Calculations on the (110) surface of Ti2Nb2CN3 in P4mm (10.8 Å film) with PBEsol yield a workfunction of 3.3 eV.